DFT results

- hexagonal ZnPd2La in P63/mmc, #194: DFT-PBEsol V/N 19.7 Å³/atom
- tetragonal Pb3GeSe4 in I4/mmm, #139: DFT (LDA) (remark: doubtful: the cell and its end members may not have kept one structure) alloy formation enthalpy from the I4/mmm parent compounds PbSe and GeSe 39.19 meV atom⁻¹
- wurtzite boron nitride (11-20), 6.4 Å thin film: non-SCC DFTB+LJ (tight binding) calculated electronic band gap 4.47 eV; vs experiment: bulk BN (h-BN, P63/mmc): band gap = 5.97 eV (approximate)
- rhombohedral ordered In0.5AlGa0.5O3 in R3, #146: DFT-PBE enthalpy of formation -2.28 eV/atom